DFT results

Task: estimate the r2SCAN result for interstitial O near the interface of amorphous SiO2 on amorphous InGaZnO4 (model 2) (6.3 Å into the amorphous InGaZnO4 from interface 2, bonded to 1 Ga + 1 In + 1 Zn at charge +2, bonded to 1 Ga + 1 In + 1 Zn at charge -2) (remark: one site in one model; the glass itself may hold the carrier; the defect moves or rebonds away from this site; not converged with the cell's size; its depth differs with its charge; the same calculation in HSE06 missed its lab check).
Answer: transition level above valence band of amorphous InGaZnO4 (0/-2) 0.85 eV